Computed values

Pt1 Rh3 W1 [No. 2]; DFT-r2SCAN; average QTAIM atomic volume of W 13.1 Å^3; average QTAIM atomic volume of Rh 14.2 Å^3; average QTAIM atomic volume of Pt 16.2 Å^3
Bi1 In3 Pd4 Sr2 [No. 115]; DFT-r2SCAN; average QTAIM atomic volume of Sr 20.3 Å^3; average QTAIM atomic volume of Pd 25.4 Å^3; average QTAIM atomic volume of In 23.0 Å^3; average QTAIM atomic volume of Bi 29.0 Å^3
Mg2Ag4Sn [Immm]; DFT-r2SCAN; average QTAIM atomic volume of Mg 7.2 Å^3; average QTAIM atomic volume of Ag 22.4 Å^3; average QTAIM atomic volume of Sn 34.6 Å^3
Cu1 Mo1 Ti4 [No. 123]; DFT-r2SCAN; average QTAIM atomic volume of Ti 13.3 Å^3; average QTAIM atomic volume of Mo 22.0 Å^3; average QTAIM atomic volume of Cu 19.2 Å^3
Ba3LaBi2O9 [P-3m1]; DFT-r2SCAN; average QTAIM atomic volume of Ba 25.2 Å^3; average QTAIM atomic volume of La 17.2 Å^3; average QTAIM atomic volume of Bi 13.2 Å^3; average QTAIM atomic volume of O 15.3 Å^3
Ca2 Ge4 Mg1 Pt3 [No. 115]; DFT-r2SCAN; average QTAIM atomic volume of Ca 13.9 Å^3; average QTAIM atomic volume of Mg 6.1 Å^3; average QTAIM atomic volume of Pt 26.3 Å^3; average QTAIM atomic volume of Ge 19.9 Å^3
Ag2 Au2 Zn7 [No. 44]; DFT-r2SCAN; average QTAIM atomic volume of Ag 17.6 Å^3; average QTAIM atomic volume of Au 21.4 Å^3; average QTAIM atomic volume of Zn 13.5 Å^3
Au1 La1 O1 S1 [No. 4]; DFT-r2SCAN; average QTAIM atomic volume of La 20.3 Å^3; average QTAIM atomic volume of Au 32.5 Å^3; average QTAIM atomic volume of O 14.8 Å^3; average QTAIM atomic volume of S 28.4 Å^3
Ca8 Ge1 In2 [No. 12]; DFT-r2SCAN; average QTAIM atomic volume of Ca 19.3 Å^3; average QTAIM atomic volume of In 69.2 Å^3; average QTAIM atomic volume of Ge 61.2 Å^3
Ag1 Ti2 Zn3 [No. 123]; DFT-r2SCAN; average QTAIM atomic volume of Ti 12.3 Å^3; average QTAIM atomic volume of Ag 17.3 Å^3; average QTAIM atomic volume of Zn 16.9 Å^3
Ag1 Mg1 Sc2 [No. 225]; DFT-r2SCAN; average QTAIM atomic volume of Sc 14.3 Å^3; average QTAIM atomic volume of Mg 17.0 Å^3; average QTAIM atomic volume of Ag 39.6 Å^3
Ag1 F4 In1 [No. 15]; DFT-r2SCAN; average QTAIM atomic volume of Ag 19.5 Å^3; average QTAIM atomic volume of In 11.6 Å^3; average QTAIM atomic volume of F 13.8 Å^3
Cu2Au2Zn [C2/m]; DFT-r2SCAN; average QTAIM atomic volume of Cu 11.8 Å^3; average QTAIM atomic volume of Au 18.6 Å^3; average QTAIM atomic volume of Zn 11.3 Å^3
Cu2 H1 O5 V1 [No. 19]; r2SCAN+U; average QTAIM atomic volume of Cu 9.5 Å^3; average QTAIM atomic volume of V 7.5 Å^3; average QTAIM atomic volume of O 13.7 Å^3; average QTAIM atomic volume of H 1.9 Å^3
ZnBeS2 [Pmc21]; DFT-r2SCAN; average QTAIM atomic volume of Zn 12.7 Å^3; average QTAIM atomic volume of Be 2.1 Å^3; average QTAIM atomic volume of S 26.4 Å^3
Nb1 P1 S6 [No. 142]; r2SCAN+rVV10; average QTAIM atomic volume of Nb 11.6 Å^3; average QTAIM atomic volume of P 10.0 Å^3; average QTAIM atomic volume of S 27.7 Å^3
B2 Ca1 Rh2 [No. 70]; DFT-r2SCAN; average QTAIM atomic volume of Ca 13.2 Å^3; average QTAIM atomic volume of Rh 19.0 Å^3; average QTAIM atomic volume of B 10.3 Å^3
Ga6 Ge1 Mg2 [No. 71]; DFT-r2SCAN; average QTAIM atomic volume of Mg 6.9 Å^3; average QTAIM atomic volume of Ga 21.1 Å^3; average QTAIM atomic volume of Ge 24.8 Å^3
Bi1 Cs1 O6 Te1 [No. 149]; DFT-r2SCAN; average QTAIM atomic volume of Cs 37.5 Å^3; average QTAIM atomic volume of Bi 13.3 Å^3; average QTAIM atomic volume of Te 8.9 Å^3; average QTAIM atomic volume of O 16.9 Å^3
CmIn [No. 123]; DFT-r2SCAN; average Bader volume of Cm 24.4 Å^3; average QTAIM atomic volume of In 30.2 Å^3
Ge2 O6 Sn1 Zn1 [No. 15]; DFT-r2SCAN; average QTAIM atomic volume of Zn 11.1 Å^3; average QTAIM atomic volume of Sn 23.1 Å^3; average QTAIM atomic volume of Ge 8.0 Å^3; average QTAIM atomic volume of O 16.0 Å^3
Cl3 F2 Pu2 [No. 12]; r2SCAN+U; average QTAIM atomic volume of Pu 21.1 Å^3; average QTAIM atomic volume of Cl 30.6 Å^3; average QTAIM atomic volume of F 13.8 Å^3
Al6 Nb1 Zr1 [No. 123]; DFT-r2SCAN; average QTAIM atomic volume of Zr 16.3 Å^3; average QTAIM atomic volume of Nb 20.7 Å^3; average QTAIM atomic volume of Al 16.0 Å^3
Ca2 Ge4 Nb1 Pt3 [No. 115]; DFT-r2SCAN; average QTAIM atomic volume of Ca 13.6 Å^3; average QTAIM atomic volume of Nb 16.3 Å^3; average QTAIM atomic volume of Pt 25.2 Å^3; average QTAIM atomic volume of Ge 18.0 Å^3
ordered KI0.25Cl0.75 [No. 65]; r2SCAN+rVV10; average QTAIM atomic volume of K 21.9 Å^3; average QTAIM atomic volume of I 56.2 Å^3; average QTAIM atomic volume of Cl 41.1 Å^3
Bi1 O4 Y1 [No. 13]; DFT-r2SCAN; average QTAIM atomic volume of Y 12.0 Å^3; average QTAIM atomic volume of Bi 13.2 Å^3; average QTAIM atomic volume of O 13.4 Å^3
Nb6RuPd [Pm-3]; DFT-r2SCAN; average QTAIM atomic volume of Nb 15.8 Å^3; average QTAIM atomic volume of Ru 21.7 Å^3; average QTAIM atomic volume of Pd 20.8 Å^3
Bi2 Ca5 Sn2 [No. 64]; r2SCAN+rVV10; average QTAIM atomic volume of Ca 16.0 Å^3; average QTAIM atomic volume of Sn 46.9 Å^3; average QTAIM atomic volume of Bi 54.7 Å^3
Au6 Ba1 Si1 [No. 166]; DFT-r2SCAN; average QTAIM atomic volume of Ba 25.5 Å^3; average QTAIM atomic volume of Au 23.5 Å^3; average QTAIM atomic volume of Si 11.1 Å^3
In1 Mn1 Se4 Sn2 [No. 10]; r2SCAN+rVV10; average QTAIM atomic volume of Mn 13.6 Å^3; average QTAIM atomic volume of In 20.1 Å^3; average QTAIM atomic volume of Sn 23.1 Å^3; average QTAIM atomic volume of Se 29.1 Å^3
N6 Ta1 Th2 V1 [No. 14]; DFT-r2SCAN; average QTAIM atomic volume of Th 17.4 Å^3; average QTAIM atomic volume of Ta 9.3 Å^3; average QTAIM atomic volume of V 6.8 Å^3; average QTAIM atomic volume of N 12.1 Å^3
C10H11MnO3 [P21/m]; r2SCAN+rVV10; average QTAIM atomic volume of Mn 8.7 Å^3; average QTAIM atomic volume of H 6.3 Å^3; average QTAIM atomic volume of C 10.0 Å^3; average QTAIM atomic volume of O 18.9 Å^3